Computed values

Task: estimate the LDA result for HfNbRuZn (space group I4/mmm, No. 139) (+3.38% shear, axes [001] and [110]).
Answer: N(E) within ~0.2 eV of E$_{F}$ 0.719 states/eV per atom, ΔE vs. the undeformed cell 4.142 meV atom⁻¹ and shear stress τ 2.585 GPa

Q: What does HSE06 give for Ni2B (space group I4/mcm) (-1% biaxial strain in the (001) plane)?
A: The N(E) within ~0.2 eV of E$_{F}$ is 0.359 states/eV per atom, the ΔE vs. the undeformed cell is 2.625 meV atom⁻¹ and the mean in-plane normal stress in the tension-positive convention is -5.284 GPa.

Q: What does r²SCAN+rVV10 give for TiZrVSe$_{6}$ (space group R3, No. 146) (cell parameters taken from TiZrSnSe$_{6}$)?
A: The N(E) within ~0.2 eV of E$_{F}$ is 0.407 states/eV per atom, the spin polarisation near the Fermi level is 67.04 % and the highest spin magnetic moment among all atomic sites is 1.536 Bohr magnetons.

Q: What does r²SCAN+rVV10 give for ordered SnS$_{0.5}$Se$_{0.5}$Te (space group P3m1, No. 156)?
A: The N(E) within ~0.2 eV of E$_{F}$ is 0.206 states/eV per atom, the Voigt–Reuss–Hill shear modulus is 14.27 GPa, the E$_{Hill}$ is 36.92 GPa, the elastic stiffness c11 is 79.42 GPa, the elastic stiffness c12 is 32.24 GPa and the elastic stiffness c13 is 15.77 GPa.

Task: estimate the TM result for NbO (space group R-3m, No. 166).
Answer: N(E) within ~0.2 eV of E$_{F}$ 0.462 states/eV per atom and ⟨v$_{F}$⟩ 7.288 10⁵ m/s

Task: estimate the PBEsol result for MgLu$_{3}$O (space group Pm-3m, No. 221).
Answer: N(E) within ~0.2 eV of E$_{F}$ 0.525 states/eV per atom

Q: What does r2SCAN give for RuNi$_{2}$Cu (space group P-6m2, No. 187) (+1% (11-20) biaxial strain, out-of-plane dimension fixed)?
A: The N(E) within ~0.2 eV of E$_{F}$ is 1.011 states/eV per atom, the ⟨v$_{F}$⟩ is 3.401 10⁵ m/s, the ΔE vs. the undeformed cell is 3.708 meV atom⁻¹ and the mean in-plane normal stress in the tension-positive convention is 4.885 GPa.

Q: What does r2SCAN give for Mg3Hf4Zr2 (space group P-1)?
A: The N(E) within ~0.2 eV of E$_{F}$ is 0.503 states/eV per atom.

Q: What does SCAN give for RuNi$_{2}$AgAl$_{4}$ (space group P4/mmm, No. 123)?
A: The N(E) within ~0.2 eV of E$_{F}$ is 0.433 states/eV per atom.

Q: What does SCAN give for VW (space group Fd-3m, No. 227)?
A: The N(E) within ~0.2 eV of E$_{F}$ is 0.874 states/eV per atom, the ⟨v$_{F}$⟩ is 5.278 10⁵ m/s and the energy relative to the Cmmm phase is -14.46 meV atom⁻¹.

Q: What does optB88-vdW give for HfSeTe (space group P3m1) (at 1.5 GPa)?
A: The N(E) within ~0.2 eV of E$_{F}$ is 0.165 states/eV per atom and the ⟨v$_{F}$⟩ is 3.261 10⁵ m/s.

Task: estimate the HSE06 result for A15 V$_{3}$Pt (+1.5% axial strain along [110] at fixed cross-section).
Answer: N(E) within ~0.2 eV of E$_{F}$ 0.934 states/eV per atom, ΔE vs. the undeformed cell 3.668 meV atom⁻¹ and tension-positive uniaxial stress 5.814 GPa

Task: estimate the PBEsol result for NdTeSe$_{2}$O (space group P4/nmm, No. 129).
Answer: N(E) within ~0.2 eV of E$_{F}$ 1.267 states/eV per atom, spin polarisation near the Fermi level 88.89 % and highest spin magnetic moment among all atomic sites 2.868 Bohr magnetons

Q: What does PBEsol give for Mg2RuGa3 (space group R-3m) (-1% biaxial strain in the (0001) plane)?
A: The N(E) within ~0.2 eV of E$_{F}$ is 0.378 states/eV per atom, the ΔE vs. the undeformed cell is 1.894 meV atom⁻¹ and the mean in-plane normal stress in the tension-positive convention is -1.886 GPa.

Task: estimate the HSE06 result for YPdCdGe2 (space group I-4m2).
Answer: N(E) within ~0.2 eV of E$_{F}$ 0.178 states/eV per atom, Voigt–Reuss–Hill shear modulus 46.01 GPa, E$_{Hill}$ 119.4 GPa, elastic stiffness c11 147.7 GPa, elastic stiffness c12 66.79 GPa and elastic stiffness c13 73.50 GPa

Task: estimate the LDA (VWN) result for BaAl$_{2}$H$_{2}$ (space group P-3m1, No. 164) (cell parameters taken from BaGa$_{2}$H$_{2}$).
Answer: N(E) within ~0.2 eV of E$_{F}$ 0.081 states/eV per atom

Task: estimate the LDA (VWN) result for Mo3WN2 (space group Pmm2).
Answer: N(E) within ~0.2 eV of E$_{F}$ 0.376 states/eV per atom

Q: What does PBEsol give for InZrPd$_{2}$ (space group P4/mmm, No. 123)?
A: The N(E) within ~0.2 eV of E$_{F}$ is 0.611 states/eV per atom, the ⟨v$_{F}$⟩ is 3.761 10⁵ m/s, the polarization-averaged intraband plasma energy is 3.954 eV, the in-plane Drude plasma frequency is 4.301 eV, the Drude plasma energy ħω_p along the c axis is 3.148 eV and the directionally averaged resistivity–mean free path product is 15.22 10⁻¹⁶ Ω m².

Task: estimate the HSE06 result for δ′-NbN (uniaxial strain ε = -1.6% along [0001]).
Answer: N(E) within ~0.2 eV of E$_{F}$ 0.133 states/eV per atom, ΔE vs. the undeformed cell 5.683 meV atom⁻¹ and tension-positive uniaxial stress -10.77 GPa

Task: estimate the PBEsol result for Ag$_{2}$AsS$_{3}$ (space group Imm2, No. 44) (-4.5% equibiaxial strain in (100)) (remark: doubtful: the average over energy may be far from the value at the Fermi level itself, and can even change the other way).
Answer: N(E) within ~0.2 eV of E$_{F}$ 0.651 states/eV per atom

Task: estimate the LAK result for TaCr2 (space group Fd-3m) (+2% uniaxial strain along [111], other dimensions held).
Answer: N(E) within ~0.2 eV of E$_{F}$ 0.797 states/eV per atom, ΔE vs. the undeformed cell 6.443 meV atom⁻¹ and tension-positive uniaxial stress 7.169 GPa

Q: What does LDA give for W$_{2}$AgRh (space group Pmm2, No. 25) (cell parameters taken from W$_{2}$IrRh)?
A: The N(E) within ~0.2 eV of E$_{F}$ is 0.647 states/eV per atom and the ⟨v$_{F}$⟩ is 4.130 10⁵ m/s.

Task: estimate the PBEsol result for Mg$_{2}$ScPd$_{3}$ (space group P4/mmm, No. 123).
Answer: N(E) within ~0.2 eV of E$_{F}$ 0.459 states/eV per atom, polarization-averaged intraband plasma energy 6.232 eV, in-plane Drude plasma frequency 5.979 eV, Drude plasma energy ħω_p along the c axis 6.710 eV, directionally averaged resistivity–mean free path product 9.526 10⁻¹⁶ Ω m² and ρ$_{0λ}$ within the basal plane 10.74 10⁻¹⁶ Ω m²

Task: estimate the r2SCAN result for Zr$_{3}$Ti$_{3}$SiAs$_{2}$ (space group P-62m, No. 189).
Answer: N(E) within ~0.2 eV of E$_{F}$ 0.369 states/eV per atom

Q: What does PBEsol give for Mg$_{2}$Co$_{3}$In (space group Cmmm, No. 65)?
A: The N(E) within ~0.2 eV of E$_{F}$ is 1.259 states/eV per atom, the spin polarisation near the Fermi level is -52.24 %, the Voigt–Reuss–Hill shear modulus is 62.64 GPa, the E$_{Hill}$ is 159.7 GPa, the highest spin magnetic moment among all atomic sites is 0.388 Bohr magnetons and the Poisson's ratio (Hill) is 0.275.

Q: What does r2SCAN give for MgScHf (space group P3m1, No. 156)?
A: The N(E) within ~0.2 eV of E$_{F}$ is 0.874 states/eV per atom, the ⟨v$_{F}$⟩ is 1.940 10⁵ m/s, the polarization-averaged intraband plasma energy is 1.966 eV, the in-plane Drude plasma frequency is 2.256 eV, the Drude plasma energy ħω_p along the c axis is 1.194 eV and the directionally averaged resistivity–mean free path product is 27.83 10⁻¹⁶ Ω m².

Q: What does HSE06 give for W3Ti (space group Ama2) (remark: doubtful)?
A: The N(E) within ~0.2 eV of E$_{F}$ is 0.692 states/eV per atom.

Task: estimate the LDA result for NiPtGe (space group F-43m, No. 216).
Answer: N(E) within ~0.2 eV of E$_{F}$ 0.548 states/eV per atom and ⟨v$_{F}$⟩ 5.298 10⁵ m/s

Q: What does PBEsol give for Re$_{3}$Ga (space group Fm-3m, No. 225) (cell parameters taken from Mn$_{3}$Ga)?
A: The N(E) within ~0.2 eV of E$_{F}$ is 0.714 states/eV per atom.

Q: What does SG4 give for WMoRuPt (space group Ama2, No. 40)?
A: The N(E) within ~0.2 eV of E$_{F}$ is 0.715 states/eV per atom.

Q: What does HSE06 give for Al (space group Fm-3m, No. 225) (+3.38% shear, axes [001] and [110])?
A: The N(E) within ~0.2 eV of E$_{F}$ is 0.339 states/eV per atom and the ⟨v$_{F}$⟩ is 16.16 10⁵ m/s.

Q: What does mBEEF give for ScGe$_{2}$ (space group Cmcm, No. 63) (+2% equibiaxial strain in (001))?
A: The N(E) within ~0.2 eV of E$_{F}$ is 0.408 states/eV per atom, the ΔE vs. the undeformed cell is 8.683 meV atom⁻¹ and the mean in-plane normal stress in the tension-positive convention is 2.967 GPa.